DFT results

Calculations on the (0 1 0) surface plane of Ir2 Sn3 [No. 15] (film thickness 6.0 Å) with DFT (LDA) (remark: doubtful: it includes the strain energy of another functional's geometry) yield a surface formation energy of 1.30 J m-2.
With DFT (PBEsol), we obtain for the (1 1 0) surface plane of quaternary Heusler MnRhCoSn (film thickness 6.4 Å) a surface formation energy of 1.82 J m-2.
With r2SCAN+rVV10, we obtain for the (1 1 0) surface plane of Ni5 Ti3 [No. 123] (film thickness 4.3 Å) a surface formation energy of 2.20 J m-2.
Calculations on the (100) surface of Cd2Hg3Te5 [Imm2] (9.2 Å film) with DFT (r2SCAN) yield a surface formation energy of 0.19 J m-2.
Calculations on the (0 0 1) surface plane of Ba2 Sn1 Te3 [No. 15] (film thickness 13.6 Å) with WC (remark: doubtful: it includes the strain energy of another functional's geometry) yield a surface formation energy of 0.39 J m-2.
With DFT (PBEsol), we obtain for the (1 1 0) surface plane of Pd1 Sr1 Te1 [No. 109] (film thickness 9.4 Å) a surface formation energy of 0.59 J m-2.
With hybrid DFT (HSE06), we obtain for the (1 0 0) surface plane of Ga1 In1 O6 W1 [No. 113] (film thickness 9.4 Å) a surface formation energy of 0.88 J m-2.
With DFT (PBEsol), we obtain for the (1 1 0) surface plane of Cu4 La5 Zn1 [No. 123] (film thickness 10.2 Å) a surface formation energy of 0.83 J m-2.